When LiAgPb2Br6 in R3 is calculated with r²SCAN+rVV10, the effective mass of electrons in the (001) plane is 1.4 m₀ and the electron effective mass along the c axis is 1.6 m₀.
We ran DFT (r2SCAN) on Mg4SnBi in C2/m and found that its electron occupation of the 6p subshell per bismuth atom is 4.9 and its centroid of the occupied Bi 6p PDOS (EF = 0) is -3.65 eV.
When Co2In2O7 in I41/amd is calculated with r²SCAN+U, the magnetization M is 0.0 Bohr magnetons per atom.
We ran r²SCAN+U on CsTl2PuCl6 in P21/c and found that its first-neighbor distance r(Pu–Cl) is 2.73 Å, its first-neighbor distance r(Tl–Cl) is 3.14 Å and its first-neighbor distance r(Cs–Cl) is 3.37 Å.
When TiPt5Sb in P4/mmm is calculated with DFT (r2SCAN), the DOS(EF) (with SOC) is 0.77 per eV per atom.
We ran DFT (r2SCAN) on TiFe22B6 in Fm-3m and found that its electron occupation of the 3d subshell per titanium atom is 2.9, its centroid of the occupied Ti 3d PDOS (EF = 0) is -2.48 eV, its electron occupation of the 3d subshell per iron atom is 6.7, its centroid of the occupied Fe 3d PDOS (EF = 0) is -2.77 eV, its electron occupation of the 2p subshell per boron atom is 2.9 and its centroid of the occupied B 2p PDOS (EF = 0) is -4.41 eV.
When Sc5Ag in Cm is calculated with DFT (r2SCAN), the principal component of the electric field gradient at the silver site is -4.74 ×10²¹ V/m² and the asymmetry parameter η of the Ag EFG tensor is 0.93.
When K3LuP2 in Ibam is calculated with r²SCAN+rVV10 shifted to the HSE06 gap, the computed absorption threshold measured from the band-gap energy is 0.86 eV, the absorption threshold for vertical transitions at α = 10 μm⁻¹ is 2.78 eV, the α at 589 nm (direct transitions only) is 0.00 per μm and the ideal solar cell efficiency for a 0.5 μm thick absorber with direct absorption only is 8.1 %.